First-principles data

crystal	symmetry	functional	avg. NN distance at the Pb site (6 neighbors) [angstrom]
PbV2O6	C2/m, no. 12	GGA-PBEsol	2.476